r²SCAN predicts that AlN (wurtzite), La content 8.33% of cation sites ((0001) film, 0% biaxial strain, one Al44La4N48 SQS) (remark: not checked against measurements) has a piezoelectrically stiffened longitudinal sound velocity along the c axis of 9.77 km/s. GGA-PBEsol predicts that wurtzite GaN with Y on 33.3% of the cation sites ((0001) film at -1% biaxial strain, one quasi-random Ga32Y16N48 cell) (remark: not checked against measurements) has a piezoelectrically stiffened longitudinal sound velocity along the c axis of 6.41 km/s. r²SCAN predicts that AlN (wurtzite), Y content 33.3% of cation sites ((0001) film, -2% biaxial strain, one Al32Y16N48 SQS) (remark: not checked against measurements) has a piezoelectrically stiffened longitudinal sound velocity along the c axis of 8.21 km/s. DFT-LDA predicts that ZnO (wurtzite), Mg content 33.3% of cation sites ((0001) film, +3% biaxial strain, one Zn32Mg16O48 SQS) (remark: not checked against measurements) has a piezoelectrically stiffened longitudinal sound velocity along the c axis of 6.11 km/s. GGA-PBEsol gives wurtzite AlN with 12.5% Ga and 12.5% Lu on the cation sublattice (zero external stress, random alloy modelled by one Al36Ga6Lu6N48 SQS) a piezoelectrically stiffened longitudinal sound velocity along the c axis of 8.14 km/s. r²SCAN+rVV10 gives wurtzite AlN with Ca on 8.33% of the cation sites and Zr on 8.33% of the cation sites ((0001) film at +2% biaxial strain, one quasi-random Al40Ca4Zr4N48 cell) (remark: not checked against measurements) a piezoelectrically stiffened longitudinal sound velocity along the c axis of 9.20 km/s. r²SCAN+rVV10 gives GaN (wurtzite), Sc content 41.7% of cation sites ((0001) film, +3% biaxial strain, one Ga28Sc20N48 SQS) (remark: not checked against measurements) a piezoelectrically stiffened longitudinal sound velocity along the c axis of 6.61 km/s. GGA-PBEsol predicts that Al0.67Sc0.33N (wurtzite), B content 8.33% of cation sites ((0001) film, +1% biaxial strain, one Al28Sc16B4N48 SQS) (remark: not checked against measurements) has a piezoelectrically stiffened longitudinal sound velocity along the c axis of 7.78 km/s. DFT-LDA gives wurtzite AlN with 16.7% Mg and 16.7% Hf on the cation sublattice ((0001) film, -2% biaxial strain, one Al32Mg8Hf8N48 SQS) (remark: not checked against measurements) a piezoelectrically stiffened longitudinal sound velocity along the c axis of 7.86 km/s. r²SCAN gives wurtzite GaN with 37.5% Mg and 12.5% W on the cation sublattice (zero external stress, random alloy modelled by one Ga24Mg18W6N48 SQS) (remark: not checked against measurements; the gap is narrow, which makes responses unsure) a piezoelectrically stiffened longitudinal sound velocity along the c axis of 5.98 km/s. r²SCAN predicts that wurtzite AlN with zirconium substituted on 6.25% of cation sites and a compensating cation-vacancy concentration of 2.08% of cation sites ((0001) film, +3% biaxial strain, one Al44Zr3N48 SQS) (remark: not checked against measurements) has a piezoelectrically stiffened longitudinal sound velocity along the c axis of 9.52 km/s. GGA-PBEsol gives wurtzite Al0.75Sc0.25N with 4.17% Zn and 4.17% Zr on the cation sublattice (zero external stress, random alloy modelled by one Al32Sc12Zr2Zn2N48 SQS) a piezoelectrically stiffened longitudinal sound velocity along the c axis of 8.45 km/s. r²SCAN predicts that AlN (wurtzite), Gd content 33.3% of cation sites ((0001) film, +2% biaxial strain, one Al32Gd16N48 SQS) (remark: not checked against measurements) has a piezoelectrically stiffened longitudinal sound velocity along the c axis of 6.84 km/s. r²SCAN+rVV10 gives wurtzite AlN with Mg on 16.7% of the cation sites and Si on 16.7% of the cation sites ((0001) film at +1% biaxial strain, one quasi-random Al32Mg8Si8N48 cell) (remark: not checked against measurements) a piezoelectrically stiffened longitudinal sound velocity along the c axis of 10.52 km/s. GGA-PBEsol gives wurtzite AlN with 8.33% Zn and 8.33% Sn on the cation sublattice (zero external stress, random alloy modelled by one Al40Zn4Sn4N48 SQS) a piezoelectrically stiffened longitudinal sound velocity along the c axis of 9.49 km/s. HSE gives wurtzite GaN with Zn on 12.5% of the cation sites and Si on 12.5% of the cation sites (stress-free, one quasi-random Ga36Zn6Si6N48 cell) (remark: not checked against measurements) a piezoelectrically stiffened longitudinal sound velocity along the c axis of 8.23 km/s. r²SCAN+rVV10 predicts that wurtzite AlN with silicon substituted on 18.8% of cation sites and a compensating cation-vacancy concentration of 6.25% of cation sites (zero external stress, random alloy modelled by one Al36Si9N48 SQS) has a piezoelectrically stiffened longitudinal sound velocity along the c axis of 10.80 km/s. GGA-PBEsol predicts that ZnO (wurtzite), Ca content 8.33% of cation sites (zero external stress, random alloy modelled by one Zn44Ca4O48 SQS) (remark: not checked against measurements) has a piezoelectrically stiffened longitudinal sound velocity along the c axis of 6.13 km/s. r²SCAN+rVV10 gives wurtzite AlN with Gd on 4.17% of the cation sites (stress-free, one quasi-random Al46Gd2N48 cell) a piezoelectrically stiffened longitudinal sound velocity along the c axis of 10.33 km/s. DFT-LDA predicts that wurtzite GaN with 4.17% Be and 4.17% Sn on the cation sublattice (zero external stress, random alloy modelled by one Ga44Be2Sn2N48 SQS) (remark: not checked against measurements) has a piezoelectrically stiffened longitudinal sound velocity along the c axis of 8.07 km/s. HSE gives wurtzite GaN with Ca on 16.7% of the cation sites and Hf on 16.7% of the cation sites (stress-free, one quasi-random Ga32Ca8Hf8N48 cell) (remark: not checked against measurements) a piezoelectrically stiffened longitudinal sound velocity along the c axis of 6.15 km/s. r²SCAN+rVV10 predicts that ZnO (wurtzite), Mg content 25% of cation sites (zero external stress, random alloy modelled by one Zn36Mg12O48 SQS) (remark: not checked against measurements) has a piezoelectrically stiffened longitudinal sound velocity along the c axis of 6.76 km/s. DFT-LDA predicts that ZnO (wurtzite), Sr content 8.33% of cation sites (zero external stress, random alloy modelled by one Zn44Sr4O48 SQS) (remark: not checked against measurements) has a piezoelectrically stiffened longitudinal sound velocity along the c axis of 6.21 km/s. r²SCAN+rVV10 predicts that wurtzite AlN with Zn on 12.5% of the cation sites and compensating vacancies on 4.17% of the N sites (zero external stress, random alloy modelled by one Al42Zn6N46 SQS) has a piezoelectrically stiffened longitudinal sound velocity along the c axis of 10.07 km/s. r²SCAN predicts that wurtzite AlN with 8.33% Mg and 8.33% Ti on the cation sublattice ((0001) film, +1% biaxial strain, one Al40Mg4Ti4N48 SQS) (remark: not checked against measurements) has a piezoelectrically stiffened longitudinal sound velocity along the c axis of 9.99 km/s. DFT-LDA gives wurtzite Al0.75Sc0.25N with Be on 8.33% of the cation sites and O on 8.33% of the anion sites (stress-free, one quasi-random Al32Sc12Be4N44O4 cell) a piezoelectrically stiffened longitudinal sound velocity along the c axis of 8.96 km/s. r²SCAN+rVV10 gives Ga0.75Sc0.25N (wurtzite), Gd content 2.08% of cation sites (zero external stress, random alloy modelled by one Ga35Sc12GdN48 SQS) (remark: not checked against measurements) a piezoelectrically stiffened longitudinal sound velocity along the c axis of 7.20 km/s. HSE predicts that wurtzite AlN with Zn on 16.7% of the cation sites and Ta on 8.33% of the cation sites (stress-free, one quasi-random Al36Zn8Ta4N48 cell) has a piezoelectrically stiffened longitudinal sound velocity along the c axis of 8.67 km/s. r²SCAN predicts that wurtzite GaN with Be on 8.33% of the cation sites and Sn on 8.33% of the cation sites (stress-free, one quasi-random Ga40Be4Sn4N48 cell) (remark: not checked against measurements) has a piezoelectrically stiffened longitudinal sound velocity along the c axis of 7.93 km/s. GGA-PBEsol predicts that wurtzite AlN with 25% Zn and 25% Sn on the cation sublattice (zero external stress, random alloy modelled by one Al24Zn12Sn12N48 SQS) (remark: the gap is narrow, which makes responses unsure) has a piezoelectrically stiffened longitudinal sound velocity along the c axis of 7.86 km/s. r²SCAN+rVV10 predicts that wurtzite GaN with Zr on 18.8% of the cation sites and compensating vacancies on 6.25% of the cation sites (stress-free, one quasi-random Ga36Zr9N48 cell) (remark: not checked against measurements) has a piezoelectrically stiffened longitudinal sound velocity along the c axis of 7.07 km/s. GGA-PBEsol predicts that wurtzite AlN with 16.7% Ca and 16.7% Si on the cation sublattice ((0001) film, +3% biaxial strain, one Al32Ca8Si8N48 SQS) (remark: not checked against measurements) has a piezoelectrically stiffened longitudinal sound velocity along the c axis of 9.11 km/s.